First-principles data

1. Mg2CaP2 in P-3m1, #164: G0W0 with the Bethe-Salpeter equation (from r2SCAN) lowest G₀W₀-BSE excitation energy at Q = 0 3.38 eV, computed binding energy of the exciton associated with the optical gap 0.23 eV